{"formula": "NiAl", "sg": "Pm-3m, cubic", "case": "Cu dissolved, chemical potentials bounded by the elemental phases or spontaneous vacancy formation, competing compounds not considered", "xc": "PBEsol on r2SCAN geometries", "remark": "the same calculation in r2SCAN missed its lab check; this route is in doubt", "activation energy for Ni-vacancy-mediated diffusion at equilibrium under Ni-rich conditions, referenced to the most stable site [eV]": 4.76, "equilibrium Ea for Ni-vacancy-assisted diffusion from the ground-state site, Al-rich [eV]": 2.67}